Simulation summary

4H-carborundum, Mo interstitial, 4H polytype, charge +2, spin 1, about Cs symmetry, nucleus: C with 4 Si at 1.86 to 2.07 Å and 1 Mo at 2.13 Å, 2.13 Å from the atom with the most spin by HSE (remark: the ground state is unsure) -> smallest-magnitude principal value of the ¹³C hyperfine tensor 5.20 MHz, A(¹³C) principal value (second largest in magnitude) -5.30 MHz, largest-magnitude principal value of the ¹³C hyperfine tensor 6.60 MHz, part of the ¹³C hyperfine constant a_iso due to core-electron spin polarization -9.33 MHz
C [Fd-3m], Al on C's site next to a vacancy of C, charge 0, spin 1/2, about Cs symmetry, nucleus: C with 3 C at 1.51 to 1.52 Å and 1 Al at 2.06 Å, with the most spin by HSE -> smallest-magnitude principal value of the ¹³C hyperfine tensor 76.3 MHz, A(¹³C) principal value (second largest in magnitude) 76.9 MHz, largest-magnitude principal value of the ¹³C hyperfine tensor 182 MHz, part of the ¹³C hyperfine constant a_iso due to core-electron spin polarization -39.6 MHz